Calculated properties

Calculations on tetragonal Sc-Pd-Ni compound ScPd2Ni [P4/mmm, #123] (spins alternating (110) planes) with BEEF-vdW (remark: doubtful: it includes the strain energy of another functional's geometry) yield an energy relative to the ferromagnetic start of 0.06 meV per Ni atom.